OH-terminated α-cristobalite SiO2(101) with 4.9 single Si-OH groups per nm², band of the O-H stretch of weakly hydrogen-bonded OH bonded to Si (the lower in wavenumber of 2 such; 2 modes per cell) at the reacting site before the step O-H* + Mo(NMe2)4 → O-Mo(NMe2)3* + HNMe2, cell area 1.6 nm²
functional: r2SCAN+rVV10
remark: such values missed their lab check in r2SCAN+rVV10; rough for a hydrogen-bonded group
anharmonic vibrational frequency in the Morse approximation: 3499 cm^-1

(10-10) face of AlN whose topmost Al atoms each carry one NH2 and whose topmost N atoms each carry one H, band of the less bonded N-H stretch of hydrogen-bonded NH2 bonded to Al (one mode per cell) at the reacting site after the step N-H* + HfCl4 → N-HfCl3* + HCl, cell area 0.9 nm²
functional: r2SCAN+rVV10
remark: noisy force constants; the product may have lower forms; rough for a hydrogen-bonded group
anharmonic vibrational frequency in the Morse approximation: 3413 cm^-1